{"compound": "CoPd₃Ge₂Si₂", "space_group": "Pm, #6", "system": "at a pressure of 9 GPa", "method": "PBEsol", "volume [Å3/atom]": 13.7}
{"compound": "HfCo₂PdSi₄", "space_group": "Pm, #6", "method": "SevenNet-0 (machine-learned potential)", "compression modulus [GPa]": 145}